First-principles data

When the tetragonal Li2PtF6 (100) surface (No. 136) (9.3 Å thick layer) is calculated with DFT (PBEsol), the electron affinity (EA) is 7.89 eV.
When a neutral Co vacancy in Mg2Rh5CoB2 (P4/mbm) (40-atom cell, from the pure elements) is calculated with MACE-MPA-0 (machine-learned potential), the defect formation energy is 0.62 eV.
When trigonal PtTe2 (No. 164) is calculated with r2SCAN meta-GGA, the average DOS within approximately ±0.4 eV of the Fermi level is 0.364 states/eV per atom.
When Cl(Se) (site 1 of 4) in trigonal CdZn5S2Se4 (No. 156) (1 out of 12) is calculated with WC (remark: doubtful: it includes the strain energy of another functional's geometry), the substitutional energy is 1.20 eV.
When As(Si) (site 13 of 13) in monoclinic Ge2Si13C (No. 8) (1 out of 39) is calculated with optB88-vdW (remark: doubtful: it includes the strain energy of another functional's geometry), the substitutional energy is 0.28 eV.
When Sb substituting for Mo in TaMoS3Te (P2/m) (1 in 4) is calculated with r2SCAN+D3(BJ), the substitutional energy is 3.86 eV.
We ran r2SCAN+rVV10 on a nanosheet of orthorhombic SnTe (No. 62) (number of layers: 3) and found that its mean nearest-neighbor separation is 2.921 angstrom, its out-of-plane distance between the outermost atoms is 15.27 angstrom and its mean layer spacing is 6.142 angstrom.
When Se(S) in cubic Ag4TeO4S (No. 198) (1 out of 4) is calculated with r2SCAN meta-GGA, the substitutional energy is 3.23 eV.
When the monoclinic In2AlAs2Sb (010) surface (No. 8) (8.6 Å thick layer) is calculated with HSE06 hybrid DFT, the calculated smallest valence-to-conduction band gap at the same k-point is 1.727 eV.
When the trigonal Ta2Nb (10-10) surface (No. 164) (16.1 Å thick layer) is calculated with r2SCAN meta-GGA, the work function φ is 3.86 eV.
We ran rev-vdW-DF2 on orthorhombic HgS (No. 62) and found that its electron band mass is 0.32 m_e. Experimentally, HgS (zinc blende, F-43m) has an electron mass of 0.05 m_e.
When the tetragonal SmCoSb2 (100) surface (No. 129) (8.6 Å thick layer) is calculated with DFT (PBEsol), the specific surface energy is 0.90 J m-2.
When Al2GaB3N6 (P31m) is calculated with DFT (PBEsol), the hole conductivity effective mass (directional harmonic mean) is 0.839 m_e, the shear modulus (VRH average) is 142.1 GPa, the VRH-averaged elastic modulus E is 358.5 GPa, the highest Gamma-point phonon wavenumber of the calculated cell is 1030 cm^-1, the excess enthalpy over a mechanical mixture of P3m1 AlBN2 and P3m1 GaBN2 is -1.652 meV atom⁻¹ and the polycrystalline Poisson's ratio ν (Hill average) is 0.261.
We ran r2SCAN meta-GGA on InGe3 (I4/mmm) and found that its average DOS within approximately ±0.4 eV of the Fermi level is 0.472 states/eV per atom.
We ran r2SCAN meta-GGA on Bi(Mo) in MAX-phase Mo2GaC (1 out of 16) and found that its unit cell dimension a is 3.094 angstrom, its c is 13.27 angstrom, its mean dopant-site bond length (CN = 3) is 2.650 angstrom and its change in average atomic volume is 3.896 %.
When CdHgZn2S3Se (Cm) is calculated with SOGGA11, the formation energy from the elements is -0.48 eV per atom.
When S(N) in rhombohedral Nb5C4N (No. 166) (1 out of 4) is calculated with DFT (PBEsol), the average DOS within approximately ±0.4 eV of the Fermi level is 0.371 states/eV per atom.
We ran HSE06 hybrid DFT on M-fergusonite LuNbO4 and found that its average distance from Nb to its 4 nearest neighbors is 1.877 angstrom.
When the (001) surface of Ir2Ni (Pnma) (3.9 Å film) is calculated with HISS, the work function φ is 4.64 eV.
When Zr(Ti) (site 1 of 2) in monoclinic Cu2Ti3O8 (No. 12) (1 out of 6) is calculated with r2SCAN+D3(BJ)-ATM (remark: not the ground state), the substitutional energy is -0.24 eV.
When monoclinic Cr2Ga2SeS5 (No. 8) is calculated with r2SCAN+rVV10, the electron band mass is 0.90 m_e.
When Vac(Y)⁰ (next to 1 Au and 2 Ge) in tetragonal Y8AuGe5 (No. 82) (supercell size: 28 atoms) is calculated with r2SCAN+SOC, the average DOS within approximately ±0.4 eV of the Fermi level is 0.449 states/eV per atom.
We ran HSE06+D3(BJ) on a nanosheet of triclinic Ta2AgF12 (No. 2) (1 monolayer) and found that its work function φ is 9.24 eV.
We ran rVV10 on a nanosheet of monoclinic Hf2TiS5Se (No. 8) (1 monolayer) and found that its ionization potential (IP) is 6.11 eV.
We ran HSE06 hybrid DFT on the tetragonal CoNbGe2 (100) surface (No. 129) (9.2 Å thick layer) and found that its calculated VBM–CBM gap is 0.00 eV.
When cubic YAgCuIn (No. 216) is calculated with PET-OMat-S (machine-learned potential), the polycrystalline longitudinal elastic wave velocity vl is 3.797 km s⁻¹, the transverse sound velocity vt of the polycrystalline aggregate is 1.852 km s⁻¹ and the Debye characteristic temperature from elastic data is 228.6 K.
We ran HSE12s on rhombohedral NaLi2Rh3S6 (No. 148) and found that its hole conductivity effective mass (directional harmonic mean) is 1.683 m_e, its shear modulus (VRH average) is 41.30 GPa, its VRH-averaged elastic modulus E is 105.3 GPa, its highest Gamma-point phonon wavenumber of the calculated cell is 367.1 cm^-1, its excess enthalpy over a mechanical mixture of P-3m1 LiRhS2 and P-3m1 NaRhS2 is 14.54 meV atom⁻¹ and its polycrystalline Poisson's ratio ν (Hill average) is 0.275.
When monoclinic SiSn (No. 10) is calculated with HSEsol, the average DOS within approximately ±0.4 eV of the Fermi level is 0.087 states/eV per atom.
We ran DFT-LDA on the tetragonal BaCu2Sb2 (100) surface (No. 129) (4.6 Å thick layer) (remark: doubtful: it includes the strain energy of another functional's geometry) and found that its specific surface energy is 0.75 J m-2.
When hexagonal Zn3SeTe2 (No. 186) is calculated with Stillinger-Weber (force field), the min. optical phonon freq. at Γ (imag. as negative) is 32.27 cm^-1.
When Nb(Y) in A-type Y2O3 (1 out of 18) is calculated with r2SCAN meta-GGA, the substitutional energy is 4.67 eV.
When trigonal Li2Mn2TiSe6 (No. 162) is calculated with WC, the average DOS within approximately ±0.4 eV of the Fermi level is 0.565 states/eV per atom, the near-EF spin polarization is 35.21 % and the highest spin moment of any atom is 3.496 Bohr magnetons.